Simulation summary

[PBEsol+DMFT] Co4CuGa5 in P4/mmm, tetragonal: largest lasting magnetic moment of any d shell in the paramagnetic regime = 0.266 μB, largest instantaneous d-electron local moment = 1.376 μB, quasiparticle mass renormalization = 1.502
[HISS] ScCuSSe in C2/m, monoclinic, (100) surface, d_slab = 12.4 Å: theoretical smallest direct gap = 2.119 eV
[PBEsol+DMFT] VSn3S8 in R-3m, rhombohedral, neutral interstitial copper atom, simulation box of 24 atoms: largest lasting magnetic moment of any d shell in the paramagnetic regime = 1.623 μB, largest instantaneous d-electron local moment = 2.164 μB
[r2SCAN+SOC] CaHf2Ir2 in I4/mmm, tetragonal: near-Fermi-level density of states (DOS, window half-width ≈ 0.4 eV) = 0.561 states/eV per atom